PbSi5C2 [Amm2, orthorhombic] | GFN1-xTB (tight binding) | elastic Debye temperature: 417.6 K
HfAuAl [P-6m2, hexagonal] | PET-OMat-S (machine-learned potential) | elastic Debye temperature: 291.3 K
InSb2O4Br [P4/mmm, tetragonal] | PBEsol | elastic Debye temperature: 330.0 K
CsRbV2N4 [F-43m, cubic] | SevenNet-0 (machine-learned potential) | elastic Debye temperature: 337.9 K